Crystal & Symmetry & System & Theory & Remark & Result \\
\hline
pristine molybdenum (110) substrate & - & C atom (in CH3; bonded to 3 H, and to 3 Mo of the surface) of reacted ZnMe2 (split into CH3Zn (on Mo) and CH3 (on Mo)), coverage 0.89 per nm² & PBEsol ΔSCF on r²SCAN+rVV10 geometries & its lab check passed, but had no case like this; other products may be lower & core-level C 1s binding energy (from the Fermi level, calibrated to one measured line) 284.29 eV \\
θ-Al2O3 & C2/m, No. 12 & F–Hf complex (F_{O}–Hf_{Al}), in its lowest form at each charge & HSE06 hybrid DFT & the supercell may bias an open shell's anisotropy; not checked against measurements & change in formation energy at a hydrostatic volume change of -1.5% (charge -1, Fermi level at the valence band top) 294 meV; change in formation energy at a hydrostatic volume change of +1.5% (charge -1, Fermi level at the valence band top) -286 meV; change in formation energy at -2% biaxial strain in the (001) plane (charge -1, Fermi level at the valence band top) 580 meV; change in formation energy at +2% biaxial strain in the (001) plane (charge -1, Fermi level at the valence band top) -524 meV; change in formation energy at -1% strain under uniaxial stress along [100] (charge -1, Fermi level at the valence band top) 98 meV; change in formation energy at +1% strain under uniaxial stress along [100] (charge -1, Fermi level at the valence band top) -85 meV \\